Q: What does HSE06 give for V_{S}[0] (site 3 of 3) in HfBa₂S₄ [P2₁/m, No. 11] (supercell of 28 atoms)?
A: The calculated widest gap near the Fermi level is 2.627 eV and the calculated gap between filled and empty levels is 1.026 eV.

Q: What does HSE06 give for Zn₃Hg₆TeS₅Se₃ [P1, No. 1] (middle dopant–dopant configuration)?
A: The calculated widest gap near the Fermi level is 0.671 eV and the calculated gap between filled and empty levels is 0.671 eV.

Q: What does HSE06 give for Al_{Ge} in kesterite-type ZnCu₂GeTe₄ (substituted fraction x = 1/5) (remark: doubtful)?
A: The calculated widest gap near the Fermi level is 0.629 eV and the calculated gap between filled and empty levels is 0.000 eV.

Task: estimate the r²SCAN result for Hᵢ[0] in NaFrH₂ [P4/nmm, No. 129] (supercell of 32 atoms) (remark: doubtful: the cell's symmetry or starting geometry may have kept it from a lower structure).
Answer: calculated widest gap near the Fermi level 1.954 eV and calculated gap between filled and empty levels 0.866 eV

Task: estimate the r²SCAN result for V_{S}[0] in TlLiSSe [I2₁2₁2₁, No. 24] (supercell of 32 atoms).
Answer: calculated widest gap near the Fermi level 1.131 eV and calculated gap between filled and empty levels 1.131 eV

Q: What does optB86b-vdW give for O_{N} in Ba₄NaB₃N₆ [Im3̄m, No. 229] (substituted fraction x = 1/12)?
A: The calculated widest gap near the Fermi level is 1.799 eV and the calculated gap between filled and empty levels is 0.000 eV.

Task: estimate the LDA result for La₂TeH₄ [R3̄m, No. 166].
Answer: calculated widest gap near the Fermi level 1.326 eV and calculated gap between filled and empty levels 1.326 eV

Task: estimate the HSE06 result for InBa₃Se₄Cl [I4/mcm, No. 140].
Answer: calculated widest gap near the Fermi level 3.285 eV and calculated gap between filled and empty levels 3.285 eV

Q: What does HSE06 give for a neutral Os-on-I antisite (site 4 of 5) in La6OsI10 [P-1] (34-atom cell)?
A: The calculated widest gap near the Fermi level is 0.648 eV, the calculated gap between filled and empty levels is 0.648 eV, the net spin moment of the cell is 1 μB and the largest spin moment on one atom is 0.074 μB.

Q: What does LDA give for Si substituting for Ge in ZnGeO3 [Pnma] (1 in 8)?
A: The calculated widest gap near the Fermi level is 2.185 eV and the calculated gap between filled and empty levels is 2.185 eV.

Q: What does SOGGA give for ThP2S6 [P42/m]?
A: The calculated widest gap near the Fermi level is 2.470 eV and the calculated gap between filled and empty levels is 2.470 eV.

Q: What does LDA give for Al₃GaIn₂Sb₆ [P4̄m2, No. 115]?
A: The calculated widest gap near the Fermi level is 0.318 eV and the calculated gap between filled and empty levels is 0.318 eV.